Calculated properties

Task: estimate the r²SCAN result for a (111) slab of orthorhombic niobium digermanide (space group Fddd).
Answer: surface energy 1.25 J/m2